ScFe₃Co₈Ga₄ (R3̄m, rhombohedral) / r²SCAN+SOC / spin magnetisation 0.98 T
SrCa2Rh (Cmcm) / r2SCAN meta-GGA / mean Bader basin volume (Sr) 27.0 Å³ / mean Bader basin volume (Ca) 24.2 Å³ / mean Bader basin volume (Rh) 53.0 Å³
ordered SrIn₁.₅Ga₂Al₀.₅ (P4̄m2, tetragonal) / r2SCAN meta-GGA / states at the Fermi level 0.22 per eV per atom
CsCaPS4 (P21/m) / HSE06 hybrid DFT / calculated least direct gap 3.88 eV / calculated band gap with spin-orbit coupling 3.79 eV
Ac₂Mn₂O₃Se₂ (I4/mmm, tetragonal) / r2SCAN meta-GGA / Neel temperature 115 K / mean field temperature 402 K / Curie Weiss temperature -724 K / magnon bandwidth 41 meV / fastest magnon speed 11 km/s
LiVIrGa (F4̄3m, cubic) / r2SCAN meta-GGA / energy above hull 0.0 meV/atom / cohesive energy 4.64 eV/atom / density 10.12 g/cm³ / formation energy with spin-orbit coupling -0.580 eV/atom
Ca₂NF (Fd3̄m, cubic) / r2SCAN meta-GGA / shear modulus 49.8 GPa / Young's modulus 123 GPa / Poisson ratio 0.23 / density 3.07 g/cm³ / hydrostatic bulk modulus 76.4 GPa / universal anisotropy index 0.21
Sr₂EuMoO₆ (P2₁/c, monoclinic) / r2SCAN meta-GGA / magnetisation 0.57 T / spin polarisation at Fermi level 100 %
Sc₂TiZn₃ (P4/mmm, tetragonal) / r2SCAN meta-GGA / mean Bader charge (Sc) 1.44 e / mean Bader charge (Ti) 1.03 e / mean Bader charge (Zn) -1.30 e
Rh6InGa5 (Cmmm) / r2SCAN meta-GGA / absorption of a small sphere in water (400 to 700 nm) 15 μm²/μm³ / absorption of a small sphere in water (700 to 1350 nm) 7.7 μm²/μm³
ordered Cs₀.₂₅Rb₀.₅K₀.₂₅Au (R3̄m, rhombohedral) / r²SCAN+SOC / valence spin splitting 0.00 meV / valence spin splitting coefficient α 0.00 eV Å / conduction spin splitting 0.00 meV / conduction spin splitting coefficient α 0.00 eV Å
Sc₈CoSn₂ (Immm, orthorhombic) / r2SCAN meta-GGA / log moment slope with log volume 1.34 / hydrostatic bulk modulus 67.4 GPa